DFT results

one Ag atom on free-standing monolayer 1H-MoS2 with two S vacancies, one in each face and as close as they can be | HSE06+rVV10 on r2SCAN+rVV10 geometries (remark: not checked against measurements) | barrier to cross the sheet from its landing position: 4.00 eV
single W atom on suspended 1H-MoS2 monolayer with a 21.8° 5-7 tilt grain boundary having Mo-Mo bonds | r2SCAN+rVV10 (remark: not checked against measurements; a trap on the path costs more to leave; leaving the opening costs more) | barrier to cross the sheet from its landing position: 0.45 eV
one Ti atom on free-standing monolayer 1T-PtSe2 with one Pt vacancy | RPBE on r2SCAN+rVV10 geometries (remark: not checked against measurements; may not be converged; the atom pulls one of the sheet's from its place; from below, a trap on the path costs more to leave) | top-to-bottom penetration barrier (Eb) from the as-landed adsorbed state: 4.81 eV | through-sheet diffusion barrier from below, starting at the landing site: 0.21 eV
one Ti atom on free-standing monolayer h-BN with a single B vacancy, at 2% biaxial tension | rev-vdW-DF2 on r2SCAN+rVV10 geometries (remark: not checked against measurements; leaving the opening costs more) | barrier to cross the sheet from its landing position: 1.07 eV
Bi adatom on a free-standing 1H-WSe2 monolayer with two neighbouring V_Se2 column vacancies, top and bottom Se missing in each | RPBE on r2SCAN+rVV10 geometries (remark: not checked against measurements; leaving the opening costs more) | barrier to cross the sheet from its landing position: 2.70 eV
one Na atom on free-standing monolayer 1H-WS2 with a vacancy of one W and all its six S neighbours | HSE06+rVV10 on r2SCAN+rVV10 geometries (remark: not checked against measurements; may not be converged; the empty opening is metastable; assumes that the spin changes freely; leaving the opening costs more) | barrier to cross the sheet from its landing position: 0.06 eV | cross-layer diffusion barrier from the global-minimum site: 0.29 eV
Al adatom on free-standing graphene with a divacancy | RPBE on r2SCAN+rVV10 geometries (remark: not checked against measurements; a trap on the path costs more to leave; leaving the opening costs more) | barrier to cross the sheet from its landing position: 0.50 eV
one Ni atom on defect-free freestanding single-layer InSe | RPBE on r2SCAN+rVV10 geometries (remark: not checked against measurements; a trap on the path costs more to leave) | barrier to cross the sheet from its landing position: 0.87 eV